DFT results

DFT (r2SCAN) run on Ti9In4C6 (P-3m1, no. 164) finished: calculated energy band gap = 0.00 eV